Calculated properties

PBE-D3 run on SiGeO4 (ATO framework) with 12 CF2 linkages finished: bulk modulus B (isotropic strain) = 37.6 GPa, zero-frequency dielectric constant = 4.52, theoretical density = 2.79 g/cm^3